Computed values

Task: estimate the r2SCAN result for In2Al2NP3 (space group P3m1) (remark: doubtful: the result may have an error that comes from the set-up or the analysis).
Answer: mean first-shell distance at the In site 2.416 angstrom